DFT results

According to r²SCAN+rVV10, wurtzite AlN co-doped with Be (16.7% of cation sites) and Zr (16.7% of cation sites) (cell and ions relaxed to zero stress, single Al32Be8Zr8N48 SQS cell) has a cell volume per cation of 21.39 Å^3, a c/a ratio of 1.548 and an average internal parameter u of 0.3907. At the RPBE//rev-vdW-DF2 level, the surface reaction TiCl4* + AlCl2* → AlCl3* + TiCl3* on the Al-terminated γ-TiAl(110) surface (remark: this method puts whole depositions too far uphill; may include the slab's own magnetism) shows a ΔE of reaction with adsorbates at infinite separation of 0.18 eV. According to r²SCAN on r²SCAN+rVV10 geometries, a free-standing ZrO2 slab (parent phase: tetragonal P42/nmc, orientation: (100), cation layers: 8) (indexed with a = 3.6 Å, b = 3.6 Å, c = 5.2 Å, coverage of 3 HCl per 37 Å² on each surface) (remark: not checked against measurements; rough, as the bare film leaves this phase) has an energy of adsorption on the initially bare film, per HCl (negative when energetically favoured) of -1.270 eV. At the DFT-HSE06 level, an O atom (bonded to 2 Si at 1.62 to 1.64 Å with an angle of 142°; 3.5 Å from the defect's centre; 1.4 Å into the amorphous SiO2 from the interface) at a Si dangling bond (backed by three Si, a model of the Pb1 centre) (charge +1; 1.4 Å into the Si from the interface) in a stack of SiO2 on Si(001) (model 2) (remark: one small model of the interface) shows an O IAO charge (ground state) of -0.90 e. According to HISS, F_O in low-density a-InGaZnO4 (5.24 g/cm³) (O site with Ga, Zn and In neighbors at 1.82, 1.90 and 2.11 Å in the pristine host, Fermi level at the CBM, relative to ½F2 and ½O2) (remark: a learned potential made the glass; not checked against measurements; one site in one model) has an E^f (q = +1) of -0.16 eV and an E^f (q = -1) of -0.08 eV. At the r²SCAN+rVV10//rev-vdW-DF2 level, the surface reaction N(CH3)2_ads → CH3NCH2_ads + H_ads on Al3Sc(111), Al/Sc termination (remark: not checked against measurements) shows a ΔE of reaction with adsorbates at infinite separation of -0.55 eV. According to HSE06 on r²SCAN geometries, a Zn atom (bonded to 4 O at 1.93 to 2.11 Å) in a-In–Ga–Zn–O with cation ratio In:Ga:Zn = 5:1:3 (undefected host, quenched structure no. 2) (remark: such values missed their lab check; a learned potential made the glass) has a ⁶⁷Zn C_Q of 29.7 MHz. According to DFT-PBEsol, La3Sn4 (space group No. 63) (r²SCAN geometry, a < b < c setting) has a resistivity–mean free path product for transport along a, constant-λ approximation of 33.2 ×10⁻¹⁶ Ω m², a ρ₀λ product along b (constant mean free path approximation) of 54.0 ×10⁻¹⁶ Ω m², a resistivity–mean free path product for transport along c, constant-λ approximation of 30.4 ×10⁻¹⁶ Ω m² and a resistivity-mean free path product ρλ in the constant-λ approximation (from the orientationally averaged conductivity) of 36.8 ×10⁻¹⁶ Ω m². At the ωB97M-V//ωB97X-D3(BJ) level, the gas-phase ion-pair formation e⁻ + PO(OMe) → P(OMe)⁺ + O⁻ + e⁻ (remark: not checked against measurements) shows a reaction threshold energy from thermochemistry at 0 K of 13.56 eV. According to DFT-r2SCAN, an O atom (bonded to 3 In and 1 Ga; 2.90 Å from the defect) at an O vacancy holding one H (charge +1; as H on metal; the missing O was bonded to 3 In and 1 Ga; nearest metals In at 2.1 Å, In at 2.4 Å, In at 2.5 Å, Ga at 3.2 Å and Ga at 3.4 Å) in amorphous In-Ga oxide (In:Ga = 3:1) (remark: not checked against measurements; a learned potential made the glass; includes a lasting rearrangement of the glass; without the cell's charged background, about 0.2 eV higher per unit of positive charge; with the core hole its sign may differ) has an O 1s BE shift (initial state only) vs. mean O BE of the defect-free film of 0.25 eV and an initial-state chemical shift of the O 1s XPS binding energy from the same atom's defect-free value of -0.04 eV. According to rev-vdW-DF2, AlH3(N(CH3)3) adsorbed on Al/Ni-terminated NiAl(110) precovered with 22.4 Ni per nm² (slab area 0.94 × 10⁻¹⁴ cm² per cell) (remark: this method missed its lab check on clean surfaces; a bond is so stretched that an adsorbate may be little more than its pieces; an adsorbed state may be short-lived; it may split as it lands) has an E_ad (negative = bound) of -3.10 eV and a change in E_ads with respect to the pristine surface (positive = less strongly bound) of -1.16 eV. At the PBEsol + Landauer transport level, Ni at the Σ5 [001] symmetric tilt grain boundary with (310) boundary plane in fcc Rh (taking the place of rhodium atoms, 1.09 solute atoms per square nanometre) (remark: the same calculation in r2SCAN missed its lab check on pure metals' clean boundaries; what a magnetic solute adds depends strongly on the functional; the functionals differ on the solute's moment; may not be converged; its magnetic state is unsure) shows a spin-up areal resistance of 1.07 fΩ m² and a spin-down RA product of 1.07 fΩ m². According to HSE06 on r²SCAN geometries, a Zn atom (neighbours O at 1.92, 1.97, 1.99 and 2.14 Å; nearest metal Ga at 3.00 Å; 4.4 Å from the defect) at an O vacancy (charge +1; the missing O was bonded to 4 Zn; nearest metals Zn at 1.7 Å, Zn at 1.7 Å, Zn at 2.2 Å, Zn at 3.2 Å and Zn at 3.3 Å) in amorphous Ga-Zn oxide (Ga:Zn = 1:2) (remark: a learned potential made the glass; the structure isn't a minimum in HSE06; this form is never the stable one in HSE06) has a s contribution to the local spin moment in the PAW sphere of 0.002 electrons, a p-projected spin density integrated over the atomic PAW sphere of 0.003 electrons and a d component of the site-projected spin magnetisation (PAW sphere) of 0.002 electrons. According to DFT (LDA), charge-compensated Y/Ga co-doped polar orthorhombic Hf0.5Zr0.5O2 (Pca2_1) with Y on 3.12% and Ga on 3.12% of cation sites and vacancies on 1.56% of O sites (no applied stress, random alloy modelled by one Hf15Zr15YGaO63 SQS, single-domain, axis convention: 1 the longest axis, 3 parallel to P on the fluorite-referenced branch) (remark: not checked against measurements) has an e33 piezoelectric coefficient of -1.29 C m⁻², an e31 piezoelectric coefficient of -0.66 C m⁻², an e32 piezoelectric coefficient of -1.32 C m⁻², an e15 piezoelectric coefficient of -0.03 C m⁻² and an e24 piezoelectric coefficient of 0.84 C m⁻². At the B3LYP-D4/C-PCM level, the third transition state in the aqueous oxidation of the Ge-Si bond of Ge(SiH3)2(OH)-SiH3 (a cluster model of SiGe) by H2O2 (3 further explicit waters, etchant at 1 mol/L, multistep oxidation; at this point: Ge-O forms, O-O breaks and 2 H transfers) shows a Ge-Si bond distance (bond to the leaving group) of 3.027 angstrom, a magnitude of the imaginary vibrational frequency of 422 cm-1, a length of the partially formed Ge-O bond of 2.570 angstrom and an entering group–reaction centre–leaving group angle of 34 degrees. At the RPBE + transition-state theory with r²SCAN vibrations level, the Ni vacancy on Al-terminated D513 Ni2Al3(0001) (ideal cut, lowest-energy termination) (remark: the same calculation in r2SCAN missed its lab check on pure metals' adatoms; this ideal face wouldn't be stable in equilibrium) shows a log10 D_defect (cm²/s) at 300 °C of -16.5, a lg(δD) for surface mass transport, δD in cm³/s, T = 100 °C, stoichiometric crystal of -39.0, a lg(δD) for surface mass transport, δD in cm³/s, T = 300 °C, stoichiometric crystal of -28.2 and a lg(δD) for surface mass transport, δD in cm³/s, T = 400 °C, stoichiometric crystal of -25.2. According to LAK on r²SCAN geometries, an O atom (bonded to 1 In, 1 Ga and 2 Zn; 2.81 Å from the defect) at an O vacancy holding one H (charge +1; as H on metal; the missing O was bonded to 1 In, 1 Ga and 1 Zn; nearest metals Ga at 1.7 Å, Zn at 1.9 Å, In at 2.9 Å, Zn at 3.5 Å and Ga at 3.5 Å) in a-In–Ga–Zn–O with cation ratio In:Ga:Zn = 1:2:1 (remark: such values missed their lab check; a learned potential made the glass; includes a lasting rearrangement of the glass) has a ¹⁷O NMR quadrupolar coupling parameter C_Q of 2.52 MHz. At the B2GP-PLYP-D3(BJ)//ωB97X-D3(BJ) level, the gas-phase ion-pair formation e⁻ + Si(OH)3 → Si(OH)2⁺ + OH⁻ + e⁻ (remark: not checked against measurements) shows a reaction threshold energy from thermochemistry at 0 K of 10.66 eV. According to r²SCAN+rVV10, the reaction Si2H6(g) → Si2H5* + H* (dissociative adsorption) at the two atoms of one dimer (bare Si and bare Si) on bare Si(001)-2×1 surface with one Sb atom occupying the closest equivalent top-layer position that has no bond to the site (slab model with a 2.36 nm² lateral cell) (remark: not checked against measurements) has an adsorption energy before reaction (negative if bound) of -0.59 eV and a ΔE_rxn from the separated reactants to the product of -2.61 eV. According to ωB97M-V//r²SCAN+rVV10, the reaction O-H* + O-Hf(NMe2)3* → (O)2Hf(NMe2)2* + HNMe2 (later ligand exchange; following O-H* + Hf(NMe2)4 → O-Hf(NMe2)3* + HNMe2; the grafted Hf is bonded to two O of the surface) on hydroxylated monoclinic-phase HfO2 (-111), OH site density 2.3 per nm² terminal plus 2.3 per nm² bridging (slab model with a 1.31 nm² lateral cell) (remark: not checked against measurements) has a reaction energy with products at infinite separation of 1.97 eV, a reaction energy to separated products at the most favourable site found of 1.21 eV, a reaction energy, final state = products on the surface before desorption of 0.71 eV and a desorption energy of the volatile product of 1.26 eV. According to PBE0-D3(BJ) on r²SCAN+rVV10 geometries, one triplet O2 molecule in organosilica glass (SiCOH) with Si:CH3 = 3:1 (model composition Si30C10O55H30) (remark: not checked against measurements; the glass is a bond-switching model; the search can miss sites where the gas takes an electron or reacts; in some cells what the saddle joins is unconfirmed, or the top is approximate, as no saddle converged) has a median permeation barrier over 5 cells (highest point on the lowest-barrier path through the glass, relative to the free gas) of 0.43 eV and an activation energy for diffusion, from the most stable site to the top of the easiest path through the glass (median of 5 cells) of 0.62 eV. According to PBE0-D3(BJ)/SMD//B3LYP-D4, aqueous Si-C bond breaking with water as the reactant (Si(OH)3-CH2CH2SiH3 cluster for SiC or SiCO) (3 further explicit waters, in pure water, an alternative to the lowest path found, dissociative path) (remark: this method missed its lab check) has a ΔG‡ at 25 °C (maximum rise in G from the reactants or any prior minimum) of 196.3 kJ mol⁻¹. At the r²SCAN+rVV10//rev-vdW-DF2 level, dissociation of adsorbed SiF2I2 into SiFI2* and F* on Si-terminated t-MoSi2(112) (tetragonal) (remark: the same calculation in rev-vdW-DF2 missed its lab check) shows an E_TS − E_IS, with the adsorbed reactant as initial state of 0.96 eV and a transition-state energy referenced to the vapor-phase reactant of 0.40 eV. According to DFT (LDA), a rutile-based superlattice of TiO2 and ZrO2 layered parallel to the (101) plane (2/1 periodicity in cation planes, lattice fixed at its zero-stress parameters, space group P21/c, directions as in ideal rutile, single domain at T = 0 K) (remark: the same calculation in r2SCAN+rVV10 missed its lab check; the rutile cell can't hold a distortion that may lower it; undoped rutile TiO2 comes out much too soft) has a dielectric constant κ normal to the layers, averaged over the field range ±1 MV/cm of 94.9, an out-of-plane ΔP at E = 1 MV/cm of 8.31 μC/cm² and a dielectric energy density under a field of 1 MV/cm applied normal to the layers of 4.12 J/cm³. According to optB88-vdW//r²SCAN+rVV10, the reaction O-H* + Si(nBu)(OH)3 → O-Si(nBu)(OH)2* + H2O (Si(nBu)(OH)3 = butyltrihydroxysilane) on amorphous SiO2 with 4.1 OH per nm² (1.45 nm² cell) (remark: r2SCAN+rVV10 missed its lab check on barriers; one patch of a glass that a learned potential made; the slab has a lower form) has an E_a from the adsorbed state of 1.33 eV and an apparent activation energy relative to the separated reactants of -0.27 eV. According to optB88-vdW//r²SCAN+rVV10, an inhibitor layer of (dimethylamino)trimethylsilane (bound by SiMe3(NMe2) → SiC3H9* + C2H6N*, opening a bond of the surface) on non-crystalline Si3N4 with areal densities of 4.3 F and 4.3 NH per square nanometre (1.16 nm² of surface per supercell) (remark: r2SCAN+rVV10 missed its lab check on layers' densities and losses; another form might fill its gaps; one patch of a glass that a learned potential made; the slab has a lower form; this layer may not form) has a differential reaction energy per molecule between coverages of 0 and 0.9 nm⁻² of -0.99 eV and a differential reaction energy per molecule between coverages of 0.9 and 1.7 nm⁻² of 1.00 eV. At the HSE06 (relaxed in HSE06) level, H interstitial in 3:1:1 (In:Ga:Zn) amorphous In-Ga-Zn oxide (remark: a learned potential made the glass; not checked against measurements; the RPA puts such levels lower in energy) shows a σ[ε(+1/-1)] across samples (lowest-energy site for each q, only the hydride for q = -1) of 0.10 eV. At the PBE0-D3(BJ)//ωB97X-D3(BJ) level, the gas-phase DEA channel SbCl2(SH) + e⁻ → SbCl2⁻ + SH (remark: not checked against measurements; a ground state's spin is unsure) shows a reaction threshold energy from thermochemistry at 0 K of 0.80 eV. At the rev-vdW-DF2//r²SCAN+rVV10 level, the reaction Ag(NH3)* + Cl* → Ag vacancy + AgCl(NH3)(g) at a top Ag atom (originally bonded to 4 Cl) on AgCl(100) slab (periodic surface cell, 1.81 nm² in area) (remark: not checked against measurements; the whole slab distorted, so it may not be the real surface) shows a desorption energy (E_des) of the etch product of 1.71 eV. At the HSE06 on r²SCAN+rVV10 geometries level, wurtzite GaN with Er on 4.17% of the cation sites (stress-free, one quasi-random Ga46Er2N48 cell, uniform polarization reversal through the layered hexagonal structure) (remark: not checked against measurements) shows a switching barrier E_b of 456.5 meV per formula unit. At the r²SCAN+rVV10//rev-vdW-DF2 level, the reaction Ti(CH3CH(CH3)O)* + H* → Ti* + CH3CH(CH3)OH* on Si-terminated C49-TiSi2(021) (axes a < c < b) (remark: this method puts whole depositions too far uphill) shows a ΔE of reaction with adsorbates at infinite separation of 2.00 eV. At the HSE06-D3(BJ)//r²SCAN+rVV10 with a ωB97M-V cluster correction level, the etch step H2O2(g) → H2O (near the surface, with no covalent bond to it) + O (on the site's own Ge and its neighbour Si), with the surface's Ge-Si (the named bond) parted (the first reaction of H2O2 near the Ge-Si dimer bond of (*Si)2(*SiH)GeH) on Si0.5Ge0.5(100)-(2×1), with one H on each dimer atom (initial bond lengths at one Si site: Si–H 1.49 Å, Si–Ge 2.38, 2.39, 2.44 Å, cell area 1.22 nm²) (remark: r2SCAN+rVV10 missed its lab check on barriers; another bond may react more easily; one random arrangement of the alloy) shows an intrinsic activation energy (relative to the adsorbed reactant) of 1.31 eV, an E_TS relative to the separated reactants of 1.07 eV, a barrier height for the reverse reaction of 5.87 eV and an overall energy barrier (largest energy rise from any state to any later state) of 1.31 eV.